Calculated properties

H/Ge(100)-(2×1) with H-Ge-Ge-H dimers, etch step (*Ge)Ge(OH)3 + HF(g) → *GeH + GeF(OH)3(g) (HF breaking the last Ge-Ge back bond; once the site has reacted with 2 H2O), 1.28 nm² surface cell by r2SCAN+rVV10 (remark: may include the relief of strain in an etched pit) => newly formed Ge–H bond distance in the product state 1.54 Å